First-principles data

Within r²SCAN ΔSCF on r²SCAN+rVV10 geometries, a surface Ir atom (bonded to 9 Ir, and to Ru of the adsorbate; level with the adsorbate-free surface's top heavy atom; one of 4 alike) beside the adsorbed product of the step Ru(EtCp)2 → Ru(EtCp)* + EtCp* on clean Ir(111) (areal coverage of 0.98 per square nanometer) (remark: its lab check passed, but had no case like this; the product may have lower forms) is found to have a core-level Ir 4f7/2 binding energy (from the Fermi level, calibrated to one measured line) of 60.30 eV, a core-level Ir 4f7/2 binding-energy shift (relative to the substrate's own line) of -0.51 eV, an initial-state part of the Ir 4f7/2 shift (relative to the substrate's own line) of -0.51 eV and a final-state (screening) part of the Ir 4f7/2 shift (relative to the substrate's own line) of 0.00 eV.